{"compound": "WPdSi", "space_group": "F-43m", "method": "r2SCAN meta-GGA", "lowest ω_opt(Γ) (< 0 if imaginary) [cm^-1]": 163.8}